Simulation summary

* amorphous In-Ga-O with In:Ga = 2:1, O atom (bonded to 3 In and 1 Ga; 3.63 Å from the defect) at an O vacancy with one H 2.8 Å away (charge -1; as H on metal; the missing O was bonded to 2 In and 2 Ga; the metals nearest to the vacant site are In at 1.8 Å, Ga at 1.9 Å, In at 2.2 Å, Ga at 2.5 Å and Ga at 3.6 Å): r²SCAN (remark: not checked against measurements; a learned potential made the glass; metals trap two of the electrons, and in HSE06 such forms are almost never as stable as charge +1; includes a lasting rearrangement of the glass; without the cell's charged background, about 0.2 eV higher per unit of positive charge; with the core hole its sign may differ) O 1s binding energy shift in the initial-state approximation, relative to the O mean in the pristine film 0.22 eV, O 1s binding energy shift in the initial-state approximation, relative to the same atom without the defect 0.14 eV
* amorphous In-Zn-O with In:Zn = 1:2, O atom (bonded to 1 In and 3 Zn; 3.44 Å from the defect) at an O vacancy holding two H (charge +2; as one H on metal and a hydroxyl; the missing O was bonded to 2 In and 2 Zn; nearest metals Zn at 1.9 Å, In at 2.4 Å, Zn at 2.7 Å, In at 2.7 Å and Zn at 3.1 Å): r²SCAN (remark: not checked against measurements; a learned potential made the glass; without the cell's charged background, about 0.2 eV higher per unit of positive charge; with the core hole its sign may differ) O 1s binding energy shift in the initial-state approximation, relative to the O mean in the pristine film 0.19 eV, O 1s binding energy shift in the initial-state approximation, relative to the same atom without the defect -0.07 eV
* amorphous Ga-Zn oxide (Ga:Zn = 2:1), O atom (bonded to 2 Ga and 1 Zn; 3.20 Å from the defect) at interstitial H (charge -1; as a hydroxyl; nearest metals Zn at 2.3 Å, Ga at 2.5 Å, Ga at 3.1 Å, Zn at 3.4 Å and Ga at 3.4 Å): r²SCAN (remark: not checked against measurements; a learned potential made the glass; metals trap two of the electrons; without the cell's charged background, about 0.2 eV higher per unit of positive charge; with the core hole its sign may differ) O 1s binding energy shift in the initial-state approximation, relative to the O mean in the pristine film -0.37 eV, O 1s binding energy shift in the initial-state approximation, relative to the same atom without the defect -0.34 eV
* amorphous mixed oxide of indium, gallium and zinc in the atomic proportions 2:1:2, O atom (bonded to 3 In and 1 Zn; 3.40 Å from the defect) at an O vacancy with one H 2.1 Å away (charge -1; as H on metal; the missing O was bonded to 3 In and 1 Zn; the metals nearest to the vacant site are Zn at 1.7 Å, In at 1.7 Å, In at 2.1 Å, In at 2.6 Å and Zn at 3.6 Å): r²SCAN (remark: not checked against measurements; a learned potential made the glass; it may ionize in a larger cell; metals trap two of the electrons, and in HSE06 such forms are almost never as stable as charge +1; without the cell's charged background, about 0.2 eV higher per unit of positive charge; with the core hole its sign may differ) O 1s binding energy shift in the initial-state approximation, relative to the O mean in the pristine film 0.08 eV, O 1s binding energy shift in the initial-state approximation, relative to the same atom without the defect -0.44 eV
* amorphous In-Ga oxide (In:Ga = 1:2), O atom (bonded to 1 In and 2 Ga; to 1 In and 3 Ga without the defect; 3.22 Å from the defect) at an O vacancy (charge 0; the missing O was bonded to 2 In and 1 Ga; nearest metals In at 1.6 Å, Ga at 1.8 Å, In at 2.7 Å, Ga at 3.0 Å and Ga at 3.3 Å): r²SCAN (remark: not checked against measurements; a learned potential made the glass; with the core hole its sign may differ) O 1s binding energy shift in the initial-state approximation, relative to the O mean in the pristine film -0.21 eV, O 1s binding energy shift in the initial-state approximation, relative to the same atom without the defect -0.20 eV
* amorphous Ga-Zn-O with Ga:Zn = 1:2, O atom (bonded to 1 Ga and 2 Zn; 3.74 Å from the defect) at an O vacancy holding two H (charge +2; as one H on metal and a hydroxyl; the missing O was bonded to 1 Ga and 3 Zn; nearest metals Ga at 1.7 Å, Zn at 2.1 Å, Zn at 2.3 Å, Zn at 2.9 Å and Ga at 3.4 Å): r²SCAN (remark: not checked against measurements; a learned potential made the glass; without the cell's charged background, about 0.2 eV higher per unit of positive charge; with the core hole its sign may differ) O 1s binding energy shift in the initial-state approximation, relative to the O mean in the pristine film 0.61 eV, O 1s binding energy shift in the initial-state approximation, relative to the same atom without the defect 0.30 eV
* amorphous In-Ga-O with In:Ga = 1:5, O atom (bonded to 1 In and 2 Ga; 3.31 Å from the defect) at an O vacancy with two H 3.9 and 4.1 Å away (charge 0; as two H on metals; the missing O was bonded to 3 Ga; the metals nearest to the vacant site are Ga at 2.1 Å, Ga at 2.1 Å, Ga at 2.8 Å, Ga at 2.9 Å and Ga at 2.9 Å): r²SCAN (remark: not checked against measurements; a learned potential made the glass; includes a lasting rearrangement of the glass; with the core hole its sign may differ) O 1s binding energy shift in the initial-state approximation, relative to the O mean in the pristine film -0.34 eV, O 1s binding energy shift in the initial-state approximation, relative to the same atom without the defect -0.38 eV
* amorphous mixed oxide of indium, gallium and zinc in the atomic proportions 4:1:1, O atom (bonded to 4 In; 3.15 Å from the defect) at an O vacancy with one H 2.9 Å away (charge -1; as H on metal; the missing O was bonded to 3 In and 1 Zn; the metals nearest to the vacant site are In at 1.9 Å, In at 2.1 Å, Zn at 2.2 Å, In at 2.2 Å and In at 3.6 Å): r²SCAN (remark: not checked against measurements; a learned potential made the glass; it may ionize in a larger cell; metals trap two of the electrons, and in HSE06 such forms are almost never as stable as charge +1; without the cell's charged background, about 0.2 eV higher per unit of positive charge; with the core hole its sign may differ) O 1s binding energy shift in the initial-state approximation, relative to the O mean in the pristine film 0.09 eV, O 1s binding energy shift in the initial-state approximation, relative to the same atom without the defect 0.01 eV
* amorphous mixed oxide of indium, gallium and zinc in the atomic proportions 1:1:2, O atom (bonded to 2 In and 2 Zn; 3.67 Å from the defect) at interstitial H (charge +1; as a hydroxyl; nearest metals Zn at 2.4 Å, Zn at 2.4 Å, Zn at 2.5 Å, In at 2.7 Å and Zn at 2.8 Å): r²SCAN (remark: not checked against measurements; a learned potential made the glass; includes a lasting rearrangement of the glass; without the cell's charged background, about 0.2 eV higher per unit of positive charge; with the core hole its sign may differ) O 1s binding energy shift in the initial-state approximation, relative to the O mean in the pristine film -0.22 eV, O 1s binding energy shift in the initial-state approximation, relative to the same atom without the defect -0.11 eV
* amorphous In-Zn-O with In:Zn = 1:3, O atom (bonded to 1 In and 4 Zn; to 1 In and 3 Zn without the defect; 3.64 Å from the defect) at an O vacancy holding one H (charge -1; as H on metal; the missing O was bonded to 2 In and 2 Zn; nearest metals Zn at 1.9 Å, In at 1.9 Å, Zn at 2.1 Å, In at 2.4 Å and Zn at 2.7 Å): r²SCAN (remark: not checked against measurements; a learned potential made the glass; it may ionize in a larger cell; metals trap two of the electrons, and in HSE06 such forms are almost never as stable as charge +1; without the cell's charged background, about 0.2 eV higher per unit of positive charge; with the core hole its sign may differ) O 1s binding energy shift in the initial-state approximation, relative to the O mean in the pristine film 0.12 eV, O 1s binding energy shift in the initial-state approximation, relative to the same atom without the defect -0.33 eV
* amorphous mixed oxide of indium, gallium and zinc in the atomic proportions 2:3:1, O atom (bonded to 1 In, 1 Ga and 1 Zn; 1.63 Å from the defect) at interstitial H (charge +1; as a hydroxyl; nearest metals Ga at 2.6 Å, Zn at 2.6 Å, In at 2.7 Å, In at 2.7 Å and In at 2.7 Å): r²SCAN (remark: not checked against measurements; a learned potential made the glass; the structure isn't a minimum in HSE06; includes a lasting rearrangement of the glass; without the cell's charged background, about 0.2 eV higher per unit of positive charge; with the core hole its sign may differ) O 1s binding energy shift in the initial-state approximation, relative to the O mean in the pristine film -0.01 eV, O 1s binding energy shift in the initial-state approximation, relative to the same atom without the defect 0.17 eV
* a-InGaZnO<sub>4</sub> (cooling rate 270 K/ps), O atom (bonded to 3 Ga; 3.14 Å from the defect) at interstitial H (charge +1; as a hydroxyl; nearest metals Zn at 2.3 Å, Zn at 2.5 Å, Ga at 2.7 Å, Ga at 3.0 Å and In at 3.0 Å): r²SCAN (remark: not checked against measurements; a learned potential made the glass; without the cell's charged background, about 0.2 eV higher per unit of positive charge; with the core hole its sign may differ) O 1s binding energy shift in the initial-state approximation, relative to the O mean in the pristine film 0.86 eV, O 1s binding energy shift in the initial-state approximation, relative to the same atom without the defect 0.34 eV
* amorphous mixed oxide of indium, gallium and zinc in the atomic proportions 3:1:1, O atom (bonded to 3 In; 2.84 Å from the defect) at an O vacancy with one H 2.9 Å away (charge -1; as H on metal; the missing O was bonded to 2 In, 1 Ga and 1 Zn; the metals nearest to the vacant site are In at 1.4 Å, Ga at 1.7 Å, In at 2.5 Å, Zn at 2.5 Å and In at 3.6 Å): r²SCAN (remark: not checked against measurements; a learned potential made the glass; metals trap two of the electrons, and in HSE06 such forms are almost never as stable as charge +1; without the cell's charged background, about 0.2 eV higher per unit of positive charge; with the core hole its sign may differ) O 1s binding energy shift in the initial-state approximation, relative to the O mean in the pristine film -0.06 eV, O 1s binding energy shift in the initial-state approximation, relative to the same atom without the defect 0.18 eV
* amorphous In-Zn-O with In:Zn = 2:1, O atom (bonded to 3 In; 3.50 Å from the defect) at an O vacancy with one H 4.4 Å away (charge -1; as H on metal; the missing O was bonded to 2 In and 2 Zn; the metals nearest to the vacant site are In at 1.8 Å, In at 2.0 Å, Zn at 2.2 Å, Zn at 3.2 Å and In at 3.5 Å): r²SCAN (remark: not checked against measurements; a learned potential made the glass; the structure isn't a minimum in HSE06; it may ionize in a larger cell; metals trap two of the electrons, and in HSE06 such forms are almost never as stable as charge +1; without the cell's charged background, about 0.2 eV higher per unit of positive charge; with the core hole its sign may differ) O 1s binding energy shift in the initial-state approximation, relative to the O mean in the pristine film -0.18 eV, O 1s binding energy shift in the initial-state approximation, relative to the same atom without the defect 0.05 eV
* amorphous In-Ga-O with In:Ga = 3:1, O atom (bonded to 3 In and 1 Ga; 3.42 Å from the defect) at an O vacancy (charge +2; the missing O was bonded to 3 In; nearest metals In at 2.2 Å, In at 2.3 Å, In at 2.4 Å, Ga at 3.6 Å and Ga at 3.8 Å): r²SCAN (remark: not checked against measurements; a learned potential made the glass; includes a lasting rearrangement of the glass; without the cell's charged background, about 0.2 eV higher per unit of positive charge; with the core hole its sign may differ) O 1s binding energy shift in the initial-state approximation, relative to the O mean in the pristine film 0.35 eV, O 1s binding energy shift in the initial-state approximation, relative to the same atom without the defect 0.30 eV
* amorphous mixed oxide of indium, gallium and zinc in the atomic proportions 2:1:3, O vacancy holding one H (charge +1): r²SCAN (remark: not checked against measurements; a learned potential made the glass; without the cell's charged background, about 0.2 eV higher per unit of positive charge; with the core hole its sign may differ; some sites include a lasting rearrangement of the glass) initial-state O 1s core-level shift (CLS) in binding energy versus the same atoms in the pristine host, averaged first over O within a 4 Å radius of the defect and then over 21 defect sites 0.12 eV, lowest of 21 per-site averages of the initial-state O 1s XPS binding energy shift for oxygen within 4 Å of the defect, with respect to the same atoms in its absence -0.03 eV, O 1s core-level shift ΔE<sub>B</sub> in the initial-state approximation, averaged over all O within 4 Å of the defect and referenced to those atoms without the defect (highest value among 21 sites) 0.24 eV